We ran r²SCAN+rVV10 on the rubidium sodium cerium sulfide RbNaCeS3 in P2_1/m, No. 11 and found that its electron density of states mass is 34 m_e, its effective density of conduction states at 300 K is 5e+21 per cm³, its distance to the next conduction band is 0.00 eV, its hole mass is 4.7 m_e, its hole density of states mass is 7.3 m_e and its effective density of valence states at 300 K is 5e+20 per cm³.
We ran r2SCAN on SrMg2V2O8 in I41cd and found that its electron density of states mass is 7.9 m_e, its effective density of conduction states at 300 K is 5.6e+20 per cm³, its distance to the next conduction band is 0.00 eV, its hole mass is 9.8 m_e, its hole density of states mass is 13 m_e and its effective density of valence states at 300 K is 1.2e+21 per cm³.
When the thallium beryllium chromium telluride TlBeCrTe3 in P2_1/m, No. 11 is calculated with r²SCAN+rVV10, the electron density of states mass is 5.1 m_e, the effective density of conduction states at 300 K is 2.9e+20 per cm³, the distance to the next conduction band of its spin is 0.00 eV, the hole mass is 0.65 m_e, the hole density of states mass is 1.6 m_e and the effective density of valence states at 300 K is 5e+19 per cm³.
When the silver bismuth fluoride AgBiF4 in P4/mmm, No. 123 is calculated with r2SCAN, the electron density of states mass is 0.52 m_e, the effective density of conduction states at 300 K is 9.3e+18 per cm³, the distance to the next conduction band is 3.35 eV, the hole mass is 12 m_e, the hole density of states mass is 26 m_e and the effective density of valence states at 300 K is 3.3e+21 per cm³.
When NiMn2O6 in P-31m is calculated with r²SCAN+U+rVV10, the electron density of states mass is 2.9 m_e, the effective density of conduction states at 300 K is 1.2e+20 per cm³, the distance to the next conduction band of its spin is 0.00 eV, the distance to the conduction bottom of the other spin is 0.35 eV, the hole mass is 3.0 m_e and the hole density of states mass is 8.9 m_e.
We ran r2SCAN on the strontium niobium oxide Sr2Nb2O7 in C2/m, No. 12 and found that its electron density of states mass is 9.3 m_e, its effective density of conduction states at 300 K is 7.2e+20 per cm³, its distance to the next conduction band is 0.12 eV, its hole mass is 2.6 m_e, its hole density of states mass is 2.6 m_e and its effective density of valence states at 300 K is 1.1e+20 per cm³.
When the potassium dysprosium scandium telluride K3DySc2Te6 in C2/m, No. 12 is calculated with r²SCAN+rVV10, the electron density of states mass is 1.7 m_e, the effective density of conduction states at 300 K is 5.8e+19 per cm³, the distance to the next conduction band is 0.11 eV, the hole mass is 0.46 m_e, the hole density of states mass is 0.91 m_e and the effective density of valence states at 300 K is 2.2e+19 per cm³.
When the lithium thorium bismuth sulfide LiThBiS in P4/nmm, No. 129 is calculated with r2SCAN, the electron density of states mass is 0.92 m_e, the effective density of conduction states at 300 K is 2.2e+19 per cm³, the distance to the next conduction band is 0.40 eV, the hole mass is 0.27 m_e, the hole density of states mass is 0.52 m_e and the effective density of valence states at 300 K is 9.4e+18 per cm³.
When C6H3CsN2O6 in P-1, No. 2 is calculated with r²SCAN+rVV10, the electron density of states mass is 4.8 m_e, the effective density of conduction states at 300 K is 2.7e+20 per cm³, the distance to the next conduction band is 0.34 eV, the hole mass is 6.2 m_e, the hole density of states mass is 5.2 m_e and the effective density of valence states at 300 K is 3e+20 per cm³.
We ran r²SCAN+rVV10 on C16H32N8O4PtS4 in P-1 and found that its electron density of states mass is 9.1 m_e, its effective density of conduction states at 300 K is 6.9e+20 per cm³, its distance to the next conduction band is 0.55 eV, its hole density of states mass is 20 m_e, its effective density of valence states at 300 K is 2.2e+21 per cm³ and its distance to the next valence band is 0.33 eV.
When C24H30N6O6S2 in P-1, No. 2 is calculated with r²SCAN+rVV10, the electron density of states mass is 12 m_e, the effective density of conduction states at 300 K is 1.1e+21 per cm³, the distance to the next conduction band is 1.17 eV, the hole mass is 7.9 m_e, the hole density of states mass is 5.8 m_e and the effective density of valence states at 300 K is 3.5e+20 per cm³.
We ran r2SCAN on KAsF6 in R-3, No. 148 and found that its electron density of states mass is 0.91 m_e, its effective density of conduction states at 300 K is 2.2e+19 per cm³, its distance to the next conduction band is 4.69 eV, its hole mass is 12 m_e, its hole density of states mass is 11 m_e and its effective density of valence states at 300 K is 8.6e+20 per cm³.
We ran r²SCAN+rVV10 on Rb2LiBS3 in C2, No. 5 and found that its electron density of states mass is 4.8 m_e, its effective density of conduction states at 300 K is 2.6e+20 per cm³, its distance to the next conduction band is 0.11 eV, its hole mass is 5.0 m_e, its hole density of states mass is 7.5 m_e and its effective density of valence states at 300 K is 5.1e+20 per cm³.
We ran r2SCAN on the rubidium thallium oxide Rb2Tl4O7 in P-31m, No. 162 and found that its electron density of states mass is 0.19 m_e, its effective density of conduction states at 300 K is 2.1e+18 per cm³, its distance to the next conduction band is 3.00 eV, its hole mass is 3.0 m_e, its hole density of states mass is 7.0 m_e and its effective density of valence states at 300 K is 4.6e+20 per cm³.
We ran r2SCAN on K2Mg3SiP4 in C222 and found that its electron density of states mass is 1.2 m_e, its effective density of conduction states at 300 K is 3.2e+19 per cm³, its distance to the next conduction band is 1.07 eV, its hole mass is 0.88 m_e, its hole density of states mass is 1.0 m_e and its effective density of valence states at 300 K is 2.5e+19 per cm³.
We ran r2SCAN on CoSb2-type IrN2 and found that its electron density of states mass is 4.9 m_e, its effective density of conduction states at 300 K is 2.7e+20 per cm³, its distance to the next conduction band is 0.12 eV, its hole mass is 0.45 m_e, its hole density of states mass is 0.97 m_e and its effective density of valence states at 300 K is 2.4e+19 per cm³.